DFT results

Task: estimate the r2SCAN meta-GGA result for O on P's site next to O on P's site in zinc-blende InP [F-43m] (charge 0).
Answer: q_Bader(P) averaged over 2 atoms 6.3 Å from the defect center -0.83 e